Computed values

compound  space group  functional  mean electron effective mass [electron masses]
Al2 O5 Zr1  Cmcm  DFT (r2SCAN)  1.49